{"compound": "Ga4Cu2S6IBr", "space_group": "P1", "system": "under an applied pressure of 4.5 GPa", "method": "DFT (PBEsol)", "remark": "doubtful", "hole effective mass mh* harmonically averaged over directions [mₑ]": 0.500}
{"compound": "ScY3O6", "space_group": "R3", "system": "+0.8% [0001] uniaxial strain", "method": "DFT (PBEsol)", "remark": "doubtful", "hole effective mass mh* harmonically averaged over directions [mₑ]": 2.560}
{"compound": "rock-salt BiNp", "method": "PBEsol+SOC", "magnetic moment per atom [μB per atom]": 1.8}
{"compound": "NaInCr2O8", "space_group": "C2/m", "method": "DFT (r2SCAN)", "average volume per atom [Å³ per atom]": 14}
{"compound": "Cu3Nb", "space_group": "Fm-3m", "method": "PBEsol+SOC", "density of states N(E) averaged over approximately EF ± 0.2 eV [states/eV per atom]": 0.374}
{"compound": "TiPt2S2Se4", "space_group": "P-3m1", "method": "r2SCAN+D3(BJ)", "lattice constant a [Å]": 3.630, "unit-cell parameter c [Å]": 16.45, "density [g/cm³]": 7.236, "mean NN distance [Å]": 2.486}
{"compound": "Ga2SrAsPO7", "space_group": "R3", "method": "SevenNet-0+D3(BJ) (machine-learned potential)", "remark": "without LO-TO splitting", "highest Γ-point phonon frequency [cm^-1]": 887}
{"compound": "GaAl4PAs4", "space_group": "Imm2", "method": "DFT (PBEsol)", "shear modulus (VRH average) [GPa]": 41.30, "modulus of elasticity (Hill average) [GPa]": 104.6, "ν_VRH": 0.266, "Vickers hardness HV from an empirical formula [GPa]": 6.236, "speed of sound (longitudinal, polycrystalline) [km s⁻¹]": 5.860}